Computed values

Crystal & Space group & System & Theory & Result \\
\hline
Ca2Zn2SiGe & P-6m2 & - & MGGAC & density of electronic states g(E) within roughly 0.2 eV on either side of the Fermi level 0.140 states/eV per atom \\
rhombohedral Ir$_{3}$Fe$_{2}$ (10$\bar{1}$1) & No. 166 & 6.9 Å film & DFT-r2SCAN & density of electronic states g(E) within roughly 0.2 eV on either side of the Fermi level 0.948 states/eV per atom; spin polarisation near the Fermi level -18.24 %; maximum site-projected spin moment 3.294 μB \\